DFT results

When P atom adsorption on the (111) surface of Cu in No. 225 (P adsorbed mid-terrace on unreconstructed vicinal (332), coordinated to 4 terrace Cu, close-packed B-type steps (triangular microfacet), terrace width 11.7 Å, one P per 7.6 Å of step) is calculated with r2SCAN+rVV10 on rescaled PBEsol geometries (remark: not checked against measurements), the energy relative to the most stable terrace site is 0.07 eV.

We ran r2SCAN+rVV10 on rescaled PBEsol geometries on O atom adsorption on the (111) surface of Ir in No. 225 (non-reconstructed (332) vicinal, 12.5 Å terraces separated by close-packed type-B steps with triangular microfacets, O at the step in 2-fold coordination with edge Ir, O–O spacing 8.1 Å along the step) (remark: not checked against measurements) and found that its energy relative to the most stable terrace site is -0.65 eV.

We ran RPBE on rescaled PBEsol geometries on N atom adsorption on the (110) surface of NiAl in No. 221 (N at the step of the unreconstructed (5 4 -1) vicinal (step line [1-11], 10.5 Å terraces, 9.9 Å of step per N), neighbours 1 edge Al, 1 terrace Al, 1 foot Ni and 1 foot Al) (remark: not checked against measurements) and found that its energy relative to the most stable terrace site is -0.27 eV.

When C atom adsorption on the (100) surface of TiN in No. 225 (bulk-terminated (501) vicinal surface with [010] steps and 10.5 Å wide terraces, C in a step site with 8.4 Å of step per C, coordinated to 1 N and 1 Ti of the step edge) is calculated with GGA-PBEsol (remark: not checked against measurements; the surface rearranges with the guest at the step, so a lower structure may exist), the energy relative to the most stable terrace site is -1.23 eV.